Calculated properties

rev-vdW-DF2 gives the reaction 1/2 [RhCl(CO)2]2(g) + 1/3 NH3(g) → Rh(s) + 2 CO(g) + 1/6 N2(g) + HCl(g) (remark: this method missed its lab check, putting depositions too far uphill) an electronic reaction energy of 1.94 eV, a reaction free energy with each gas at 1 bar (200 °C) of 0.19 eV, a reaction free energy with each gas at 1 bar (300 °C) of -0.12 eV and a reaction free energy with each gas at 1 bar (400 °C) of -0.44 eV.
r2SCAN gives Re migration by the vacancy mechanism in NbC (space group Fm-3m) (on Nb's site, paired with a vacancy of Nb, rich limits set by the pure elements or spontaneous vacancies, ignoring other compounds) (remark: this method missed its lab check; diffusion in real samples may be far faster) an activation energy of diffusion with equilibrium vacancies (Nb-rich) of 7.16 eV and an activation energy of diffusion with equilibrium vacancies (C-rich) of 7.10 eV.
HSE06 predicts that Ag replacing Al (Ag_Al) in AlN (total spin moment of 2 μB in the 0 charge state and 1 μB in the -1 charge state) (remark: from an extrapolated curve; such barriers missed their lab check, and real ones can be far lower) has a classical capture barrier from the configuration-coordinate curves (hole capture at charge -1) of 0.80 eV.
DD-PBE0 on r2SCAN geometries gives an added Rh atom in a-Na2Si2O5 (total cell charge 0, mean over cells of the lowest-energy site) (remark: not checked against measurements; a learned potential made the glass) a solution energy (against a free Rh atom) of -1.18 eV.
HSE06 on r2SCAN geometries gives an H atom (of a hydroxyl; nearest O at 0.997 and 1.68 Å; its O has Ga at 2.08 Å (which has 6 O), Zn at 2.08 Å (3 O), Ga at 2.18 Å (5 O)) at interstitial H (charge -1; as a hydroxyl; nearest metals Zn at 2.2 Å, Ga at 2.6 Å, Ga at 2.7 Å, Ga at 2.8 Å and Ga at 2.9 Å) in a-GaZnO (Ga:Zn = 5:1) (remark: such values missed their lab check, which had only other elements; a learned potential made the glass; metals trap two of the electrons; includes a lasting rearrangement of the glass) a quadrupole coupling C_Q of ²H of 0.201 MHz and a field-gradient asymmetry η of 0.06.
r2SCAN ΔSCF on r2SCAN+rVV10 geometries gives a Hf atom (in C4H13HfN2O; bonded to 2 N and O, and to 2 O of the surface) of the adsorbed product of the step O-Hf(NMe2)3* + H2O → O-Hf(NMe2)2(OH)* + HNMe2 (earlier: Hf(NMe2)4 binds at O-H and loses NMe2 as HNMe2) on amorphous HfO2 with 6.7 OH per nm² (coverage 0.84 per nm²) (remark: not checked against measurements; one small patch, and a learned potential made the glass; the product may have lower forms; less sure for a transition metal in a compound) a core-level Hf 4f7/2 binding-energy shift (relative to Hf bonded to 4 N in gaseous Hf(NMe2)4) of 0.10 eV, an initial-state part of the Hf 4f7/2 shift (relative to Hf bonded to 4 N in gaseous Hf(NMe2)4) of 0.75 eV and a final-state (screening) part of the Hf 4f7/2 shift (relative to Hf bonded to 4 N in gaseous Hf(NMe2)4) of -0.65 eV.
PBEsol on HSE06 geometries predicts that Os replacing Si (Os_Si) in beta-Si3N4 (charge +1, spin 1/2, about Cs symmetry, nucleus: Si with 4 N at 1.71 to 1.75 Å, 3.06 Å from the atom with the most spin, mean of 2 alike) has a net spin on the atom (in its Voronoi cell) of 0.006 electrons.
PBEsol predicts that the band of the O-H stretch of hydrogen-bonded OH bonded to two Al (the higher in wavenumber of 2 such; one mode per cell) at the reacting site before the step O-SiMe3* + AlMe3 → O-AlMe2* + SiMe4 (earlier: SiMe3(NMe2) binds at O-H and loses NMe2 as HNMe2) on hydroxylated α-Al2O3(0001) slab bearing 15.3 bridging OH per square nanometer of surface (1.4 nm² supercell) (remark: not checked against measurements) has an infrared intensity (per cell, field normal to the surface) of 130 km/mol.
PBEsol on HSE06 geometries gives the Fe-N pair (Fe_Ga–N_i) in GaN (charge -1, spin 3/2, about Cs symmetry, nucleus: Ga with 4 N at 1.89 to 1.96 Å, 3.19 Å from the atom with the most spin, mean of 2 alike) (remark: the isotropic part lacks core polarization) an isotropic ⁶⁹Ga hyperfine coupling a of 14.2 MHz and an axial ⁶⁹Ga hyperfine coupling b (A∥ = a + 2b) of -0.66 MHz.
r2SCAN+rVV10 gives the ligand transfer F* + BCl3 → Cl* + BFCl2, which hands Cl to a top In atom (originally bonded to 6 F; already with 2 Cl in place of as many F) on InF3 (01-12) (surface unit cell of 1.17 nm²) (remark: this method missed its lab check on barriers; the saddle may be that of another motion) an activation barrier (from the adsorbed state) of 0.91 eV, a transition-state energy (relative to the separated reactants) of -0.43 eV and a reverse barrier (from the adsorbed state) of 1.12 eV.
HSE06 predicts that Be replacing In (Be_In) in cubic In2O3 (charge +1, spin 1, on the In site with 6 O at a mean 2.19 Å, about C1 symmetry, nucleus: In with 6 O at 2.14 to 2.32 Å, 2.14 Å from the atom with the most spin) (remark: a lower, rearranged state exists; the isotropic part lacks core polarization) has an isotropic ¹¹⁵In hyperfine coupling a of -63.2 MHz and an axial ¹¹⁵In hyperfine coupling b (A∥ = a + 2b) of -1.40 MHz.
DD-r2SCAN gives Mn replacing Ti (Mn_Ti) in rutile TiO2 (space group P42/mnm, No. 136) (total spin moment of 3 μB in the 0 charge state and 4 μB in the -1 charge state) (remark: depends on the cell's size; such values missed their lab check) an emission width at 0 K (electron capture at charge 0) of 0.48 eV.
BEEF-vdW + harmonic transition-state theory on rescaled rev-vdW-DF2 geometries and vibrations predicts that F penetration into Mo(111) (fluorine at 1.9 atoms per nm², moving from its lowest energy minimum at depths up to 2.15 Å to its lowest at depths of 2.15 to 4.3 Å) (remark: not checked against measurements) has a log10 of the rate constant in s⁻¹ (200 °C) of 5.0, a log10 of the rate constant in s⁻¹ (300 °C) of 6.3 and a log10 of the rate constant in s⁻¹ (400 °C) of 7.2.
r2SCAN gives an O atom (bonded to 1 In and 2 Ga; 3.26 Å from the defect) at an O vacancy (charge +2; the missing O was bonded to 1 In, 2 Ga and 1 Zn; nearest metals Zn at 2.2 Å, Ga at 2.3 Å, Ga at 2.3 Å, In at 2.5 Å and Ga at 3.3 Å) in amorphous In-Ga-Zn oxide (In:Ga:Zn = 2:3:1) (remark: not checked against measurements; a learned potential made the glass; includes a lasting rearrangement of the glass; without the cell's charged background, about 0.2 eV higher per unit of positive charge; with the core hole its sign may differ) an initial-state O 1s binding-energy shift (relative to its element's mean in the defect-free film) of -0.06 eV and an initial-state O 1s binding-energy shift (relative to the same atom without the defect) of 0.01 eV.
PBEsol predicts that the band of the Si-O stretch of O bonded to Hf and Si (mixed with the symmetric Hf-O stretch of O bonded to Hf and Si; motion of the slab's own bonds; the higher in wavenumber of 2 such; one mode per cell) at the reacting site after the step (O)2HfCl2* + H2O → (O)2HfCl(OH)* + HCl (earlier: HfCl4 binds at O-H and loses Cl as HCl, then the grafted group loses Cl as HCl to another O-H) on amorphous SiO2 with a surface OH density of 4.1 nm⁻² (1.5 nm² supercell) (remark: such values missed their lab check in r2SCAN+rVV10; one small patch, and a learned potential made the glass; the product may have lower forms) has a harmonic wavenumber of 1095 cm-1.
RPBE predicts that the Ru-containing symmetric tilt CSL boundary Σ13 (431)[-111] in fcc-Cu (solute coverage of 1.02 nm⁻²) (remark: the same calculation in r2SCAN missed its lab check) has a segregation energy from its most stable site in bulk Cu (negative if bound) (most stable site) of 0.01 eV.
HSE06 at r2SCAN's lattice gives the La-H pair (La_Ca–H_i) in fluorite CaF2 (charge 0, C4v symmetry, local vibrational mode: the highest of 2, mainly a stretch of La-H) a harmonic wavenumber of 1097 cm-1.
LC-ωPBE-D3(BJ)/SMD//B3LYP-D4 predicts that Si(OH)2F-OH + OH⁻ in water (Si-O bond cleavage) (3 additional explicit water molecules, 1 M etchant, associative mechanism) (remark: this method missed its lab check) has a Gibbs energy barrier at 25 °C (largest rise from the reactants or any minimum reached first) of 51.1 kJ/mol and a log10 of the Eyring rate per bond in s⁻¹ (25 °C, 1 mol/L of etchant) of 3.8.
HSE06 on r2SCAN geometries predicts that Re substituting for Si at the interstitial-type Frank partial in Si (space group Fd-3m, No. 227) (Burgers vector 1/3⟨111⟩, line along ⟨110⟩, fault plane (111), core structure: 5/7 ring, with every atom fourfold, one defect per 15.4 Å of line) (remark: the same calculation in r2SCAN missed its lab check) has a binding energy to the dislocation (positive if they attract, Fermi level 0.19 eV above the valence band) of 1.47 eV and a binding energy to the dislocation (positive if they attract, Fermi level 0.8 eV above the valence band) of 1.48 eV.
HSE06 gives La on Zr's site next to Sr on Hf's site in HfZrO4 (space group Pc) (polar orthorhombic phase, Hf and Zr in alternate (001) planes, charge 0, spin 1/2, about C1 symmetry, nucleus: Zr with 7 O at 2.11 to 2.19 Å, 2.14 Å from the atom with the most spin) (remark: the defect's images may have set the spin's place) a quadrupole coupling eQVzz/h of ⁹¹Zr of 10.0 MHz, a field-gradient asymmetry η of 0.55, a net spin on the atom (in its Voronoi cell) of -0.007 electrons, a net s spin on the atom (in its PAW sphere) of -0.002 electrons, a net p spin on the atom (in its PAW sphere) of -0.001 electrons and a net d spin on the atom (in its PAW sphere) of -0.005 electrons.
PBEsol on HSE06 geometries predicts that the O-Ti pair (O_C–Ti_Si) in 4H-SiC (space group P63mc, No. 186) (4H polytype, charge -1, spin 1/2, on the hexagonal site of C and the quasi-cubic site of Si, about Cs symmetry, nucleus: Si with 3 C at 1.88 to 1.93 Å and 1 Ti at 2.61 Å, 2.61 Å from the atom with the most spin) has a net spin on the atom (in its Voronoi cell) of 0.030 electrons.
ωB97M-V/SMD//B3LYP-D4 with 12 explicit outer waters gives the aqueous [Ce(C10H12N2O8)(H2O)2] complex (dodecahedral, singlet, ligand bound by 2 amine N and 4 carboxyl O; ligand, in any protonation state: ethylenediaminetetraacetate) a total intrinsic atomic orbital charge on the outer waters of 0.01 e.
PBEsol gives Sn diffusion along the coincidence interface of Cu(111) with bcc Ta(110) (coincidence lattice with 14:10 surface cells, θ = 10.2°, ε(Ta) = 3.1%, -2.7%) (remark: the same calculation in r2SCAN missed its lab check; an idealized interface) an energy of the substitutional Sn above the most stable state of Sn there of 0.00 eV and an energy of the pair of substitutional Sn and a vacancy on Cu sites above the most stable state of Sn there of 0.35 eV.
a mean-field microkinetic model on optB88-vdW//rev-vdW-DF2 (worse than guessing on published processes) predicts that Ni thermal ALD on Ni(111) with NiCl2 as the precursor and Al(CH3)3 as the co-reactant (doses: 10 Pa for 2 s then 100 Pa for 10 s, with 5 s purges) (remark: this model missed its lab check; growth may be false or begin too cold, as the functionals may put it too far downhill; saturation is unsure, as dense layers rebuild the surface; no growth of Ni, with solid C favoured) has a net Ni growth per cycle (100 °C) of 0.00 atoms/nm², a net Ni growth per cycle (200 °C) of 0.00 atoms/nm² and a net Ni growth per cycle (400 °C) of 0.040 atoms/nm².
r2SCAN+rVV10 on rev-vdW-DF2 geometries predicts that an ordered monolayer of the alcohol C18H38O (R-OH → RO* + ½ H2, R = octadecyl) on clean (110) facet of NiAl (coverage 4.33 molecules nm⁻², 1 per surface cell) (remark: not checked against measurements) has a reaction energy per molecule (from the uncoated surface and the gas, negative if favourable) of -2.43 eV and a work function of the uncoated surface of 4.86 eV.
TASK on r2SCAN geometries gives ZnO (P63mc) at a doping level of 2.6×10²¹ cm⁻³ (6.25% substitution of Zn by Bi) (periodically doped with neutral impurities, r2SCAN cell parameters from before doping, excluding SOC) (remark: not checked against measurements) a shift on doping of the lowest level into which the conduction band edge splits of -2.609 eV, a spectral weight of the lowest level into which the conduction band edge splits of 23 %, a shift on doping of the second-lowest level into which the conduction band edge splits of 0.489 eV and a spectral weight of the second-lowest level into which the conduction band edge splits of 67 %.
rev-vdW-DF2 predicts that SiH4* on Si-precovered Ru(10-15), 5.9 Si nm⁻² (1.35 nm² surface supercell) (remark: it may split as it lands) has a net Bader charge on the adsorbate of 0.06 e, a work function change on adsorption of -0.07 eV and a highest harmonic wavenumber of the adsorbate of 2138 cm-1.
HISS predicts that O interstitial in amorphous In-Ga-Zn-O (In:Ga:Zn = 3:1:1) (at a site where it sits at charge 0 as a peroxide ion, one O bonded to In at 2.23 and 2.26 Å, the other O to In at 2.08 Å and Ga at 2.14 Å, EF at the CBM, referenced to ½O2) (remark: a learned potential made the glass; not checked against measurements, and a related check on crystals missed; one site in one model; includes a lasting rearrangement of the glass) has a formation energy (charge -2) of -1.19 eV.
LAK with a full core hole on r2SCAN geometries predicts that an O atom (of a hydroxyl; neighbours Ga at 2.05 Å (which has 6 O), In at 2.26 Å (5 O), In at 2.54 Å (5 O); H at 0.984 Å; 0.98 Å from the defect) at interstitial H (charge +1; as a hydroxyl; nearest metals Ga at 2.4 Å, In at 2.6 Å, Zn at 2.6 Å, Ga at 2.8 Å and In at 3.1 Å) in amorphous 3:2:1 indium-gallium-zinc oxide (broadened by 1 eV, energy scale aligned to the experimental peak of ZnO) (remark: such values missed their lab check; a learned potential made the glass) has an onset of the O K-edge absorption (where the cross-section reaches 0.25 Mb) of 533.08 eV, a centroid of the O K-edge absorption (over 528 to 548 eV) of 539.06 eV, a peak energy of the O K-edge absorption (1st of 3 peaks) of 536.0 eV, a peak energy of the O K-edge absorption (2nd of 3 peaks) of 538.6 eV and a peak energy of the O K-edge absorption (3rd of 3 peaks) of 541.1 eV.
optB88-vdW//rev-vdW-DF2 predicts that the reaction H2* → 2 H* on Si-terminated tetragonal WSi2(112) precovered with 4.8 CH per nm² (1.24 nm² cell) (remark: the same calculation in rev-vdW-DF2 missed its lab check on clean surfaces' barriers; the surface itself rearranges; it binds differently on the clean surface) has an energy of the transition state less that on the clean surface, both relative to the gas of -0.05 eV.
r2SCAN predicts that an added Al atom in a-La2Hf2O7 (cell average, taking the minimum-energy configuration from each cell) (remark: not checked against measurements; a learned potential made the glass; charge or spin leaves the guest in some cells; a charge between them is left out, as it didn't stay on the guest) has a transition level above valence band (+3/+1) of 3.58 eV.
PBEsol ΔSCF on HSE06 geometries gives a Si atom (bonded to 3 O at 1.61 to 1.65 Å and 1 Si at 2.43 Å; 1.3 Å from the defect's centre; 5.3 Å into the amorphous SiO2 from the other interface) at an O vacancy (charge 0; 5.2 Å into the amorphous SiO2 from the interface) in a stack of SiO2 with an underlying Si3N4 layer (remark: atoms' shifts narrowly missed their lab check; one small model of the interface; the frozen core made Si's shifts 12% too large in test molecules) a core-level Si 2p binding-energy shift (relative to the same atom without the defect) of -0.52 eV, an initial-state part of the Si 2p shift (relative to the same atom without the defect) of -0.06 eV and a final-state (screening) part of the Si 2p shift (relative to the same atom without the defect) of -0.46 eV.